Computed values

Compound; Space group; System; Functional; Remark; Result; lab value
Ga4Te2SeS; -; sheet; PBE+D3; doubtful; electron affinity 4.0 eV; -
Be2SiGeAs4; I-4; Sb substituting for Si, 1 in 5; PBE0; doubtful; "net spin moment of the cell 0.002 μB; largest spin moment on one atom 0.000 μB"; -
Ni3Cu3Sn2; Pm, No. 6; -; rVV10; -; density of states within about 0.4 eV of the Fermi level 0.519 states/eV per atom; -
NbWSe2Te2; P3m1, No. 156; neutral vacancy on the W sublattice (VW), 24-atom cell, chemical potentials of the pure elements; DFT-PBE; doubtful: it includes the strain energy of another functional's geometry; formation energy 2.6 eV; -
antimony selenide; Pnma, No. 62; two-dimensional structure, 2-layer-thick film; PBE+D2; -; electron affinity 4.2 eV; Sb2Se3 (Pnma): electron affinity 4.15 eV
HfO2; P42/nmc; (100) surface, 10.8 Å film; DFT-PBEsol; doubtful: the cells may differ in a second way, such as a distortion that only some of them made, so their differences needn't come from the stated change; calculated smallest direct gap 3.900 eV; bulk HfO2 (phase not stated): smallest direct gap 5.9 eV
normal spinel magnesium gallate; -; neutral vacancy on the Mg sublattice (VMg), 28-atom cell, chemical potentials of the pure elements; PBE+D3(BJ); doubtful: it includes the strain energy of another functional's geometry; formation energy 9.2 eV; -
hexagonal rhenium diboride; -; -; AM05; -; density of states within about 0.4 eV of the Fermi level 0.219 states/eV per atom; -
Hg4ZnSe5; R3m; -; PET-OMAD-S (machine-learned potential); without LO-TO splitting; highest zone-center phonon 215 cm-1; -
Pt5PdSi3; C2; (100) surface, 18.4 Å film; PET-OMat-S (machine-learned potential); -; surface energy 1.3 J/m2; -
HfGeSnSiO8; I-4m2, No. 119; -; DFT-PBEsol; -; volume 11 Å³/atom; -
Hf5C2N3; C2/m, No. 12; neutral B interstitial (B_i), calculated in a cell of 30 atoms; DFT-r2SCAN; -; density of states within about 0.4 eV of the Fermi level 0.225 states/eV per atom; -
MnP-type nickel germanide (100) surface; -; film thickness 8.0 Å; DFT-PBEsol; -; density of states within about 0.2 eV of the Fermi level 0.544 states/eV per atom; -
GeSb2Se4; -; two-dimensional structure; vdW-DF2; doubtful; ionization potential 5.0 eV; -
Cs6CuAgO2; P-6m2, No. 187; -; DFT (LDA); -; electron effective mass 0.57 m_e; -
MgCd5Te6; P3m1, No. 156; Cd-site Cu (CuCd) (site 4 of 5), 1/15 substitution; r2SCAN+D4; -; "calculated widest gap near the Fermi level 1.150 eV; calculated gap between filled and empty levels 0.000 eV"; -
MnP-type VAs; Pnma; (001) surface, 9.4 Å film; MACE-MPA-0 (machine-learned potential); -; surface energy 1.4 J/m2; -
Al6P2Sb3As; Cm, No. 8; -; DFT-r2SCAN; -; "mean distance from As to its 4 nearest neighbours 2.488 Å; mean distance from Sb to its 4 nearest neighbours 2.640 Å"; -
hexagonal sodium phosphide (0001) surface; -; film thickness 4.4 Å; HSE06@PBE; doubtful: the k-mesh, or the interpolation on it, may be too coarse; ionization potential 3.0 eV; -
GaAlO3; R-3; (11-20) surface, 4.9 Å film; PET-OMat-S+D3(BJ) (machine-learned potential); -; surface energy 1.9 J/m2; -
MoAl5 (10-10) surface; P6_322, No. 182; film thickness 12.8 Å; DFT-PBEsol; -; work function 4.1 eV; -
In3GaN3As; Pm; Cd substituting for In (next to 3 N), 16.7% Cd; DFT-r2SCAN; -; density of states within about 0.4 eV of the Fermi level 0.086 states/eV per atom; -
stishovite (silica); P4_2/mnm, No. 136; (110) slab, film thickness 14.8 Å; SevenNet-l3i5 (machine-learned potential); -; surface energy 1.2 J/m2; SiO2 (amorphous): mean surface energy 0.26 J/m² (296 K, total surface energy, anhydrous, heat of solution)
In6PAs5; P3m1, No. 156; As-site C (CAs) (site 2 of 5), 1/20 substitution; optB88-vdW; doubtful: it includes the strain energy of another functional's geometry; substitution energy 3.2 eV; -